Computed values

compound & symmetry & system & theory & result \\
\hline
Al3 Co1 Sn2 Zr3 & P31m, trigonal & - & HSE06 & near-Fermi-level density of states (DOS, window half-width ≈ 0.4 eV) 0.282 states/eV per atom; near-EF spin polarization -6.50 %; maximum spin magnetic moment on a single atom 1.477 μ_B \\
Nb2MnPd9 & P4/mmm & neutral Mn-on-Pd antisite (site 3 of 4), 24-atom cell & r2SCAN & near-Fermi-level density of states (DOS, window half-width ≈ 0.4 eV) 0.396 states/eV per atom; near-EF spin polarization -32.35 %; net spin magnetic moment per cell 11.88 μ_B; maximum spin magnetic moment on a single atom 4.423 μ_B \\
D019 MoCo3 & - & As_Mo, 1 in every 6 substituted & AM05 & near-Fermi-level density of states (DOS, window half-width ≈ 0.4 eV) 1.061 states/eV per atom; near-EF spin polarization -3.60 %; net spin magnetic moment per cell 4.109 μ_B; maximum spin magnetic moment on a single atom 0.279 μ_B \\
Mo1 Te8 Ti1 W2 & P-6m2, hexagonal & neutral V_W, supercell of 36 atoms & r2SCAN & near-Fermi-level density of states (DOS, window half-width ≈ 0.4 eV) 0.472 states/eV per atom \\